Calculated properties

| Crystal | Symmetry | Theory | V/N [A^3/atom] |
|---|---|---|---|
| AgTi2(PO4)3 | R-3c | HSE06 | 12.9 |
| Au5Zn | Cmmm | r2SCAN | 17.0 |